Simulation summary

Ba3Sc2Si3Te12 (space group Ia-3d, No. 230) | r2SCAN+rVV10 | net moment 0.0 μB/atom
TlGdTi2O6 (space group Cmc21) | r2SCAN | net moment 0.0 μB/atom